DFT results

1. tetragonal BeAl2SiN4 (I-42m): r²SCAN density 3.25 g/cm³, energy above competing phases 50 meV/atom, cohesive energy 5.82 eV/atom